1. aqueous species Ga(CN)(H2O)5²⁺, octahedral, singlet, ligand bound by 1 C; ligand, in any protonation state: cyanide: ωB97M-V/SMD//B3LYP-D4 with 12 explicit outer waters net intrinsic atomic orbital charge of the outer-sphere water molecules 0.80 e
2. Rh adatom on a free-standing 1T-PtS2 monolayer with a nearest-neighbour S divacancy across the layer, one vacancy in the top and one in the bottom face, relaxed adsorption geometry: r2SCAN+rVV10 (remark: this method missed its lab check) atom-to-midplane distance of the sheet 1.48 Å
3. gas-phase bond fission of SiOBr yielding SiBr + O: CCSD(T)//ωB97X-D3(BJ) (remark: not checked against measurements) bond dissociation energy D_0 5.57 eV
4. vacancy-compensated Sc-doped Pca2₁ Hf0.5Zr0.5O2, Sc on 12.5% of cation sites and vacancies on 3.12% of O sites, stress-free, one Hf14Zr14Sc4O62 SQS, monodomain, 1 = long axis, 3 = polarization direction with fluorite as the nonpolar reference: GGA-PBEsol (remark: not checked against measurements) 31 component of the piezoelectric stress tensor e 0.85 C m⁻², 32 component of the piezoelectric stress tensor e -1.30 C m⁻², 15 component of the piezoelectric stress tensor e 0.08 C m⁻², 24 component of the piezoelectric stress tensor e 0.85 C m⁻²
5. amorphous-phase In2O3, In atom (bonded to 6 O; to 5 O without the defect; 3.42 Å from the defect) at interstitial H (charge -1; as H on metal; nearest metals In at 1.7 Å, In at 2.0 Å, In at 3.0 Å, In at 3.1 Å and In at 3.1 Å): HSE06 on r2SCAN geometries (remark: such values missed their lab check, which had only other elements; a learned potential made the glass; usually not the lowest form at this charge; includes a lasting rearrangement of the glass) ¹¹⁵In nuclear quadrupole coupling constant (C_Q) 225 MHz
6. Zr2Si (I4/mcm), interstitial Cl: r2SCAN + defect scattering theory (remark: not checked against measurements) direction-averaged residual resistivity per atomic percent in the dilute limit 46.5 μΩ cm per at.%, dilute-limit defect resistivity per at.% for current along a 59.3 μΩ cm per at.%, specific residual resistivity along the c axis (dilute limit) 20.8 μΩ cm per at.%
7. F on O's site in a stack of monoclinic HfO2(010) between TiN(001) electrodes with 3.7 more O per nm², 2.0 Å from the electrode's outer plane at interface 1, at a site bonded to 2 Hf + 1 Ti, 9.4×10¹³ per cm²: r²SCAN (remark: one site in one model; not checked against measurements) E_f(E_F,electrode) relative to molecular F2 and molecular O2 -0.25 eV
8. hexagonal La2O3 (P-3m1), interstitial O, charge +1, spin 1/2, about Ci symmetry, nucleus: O with 1 O at 1.32 Å and 3 La at 2.55 to 2.60 Å, part of the defect and with the most spin, mean of 2 alike: r2SCAN on HSE06 geometries (remark: this charge is never the stable one) integrated spin magnetization in the atom's Voronoi volume 0.371 electrons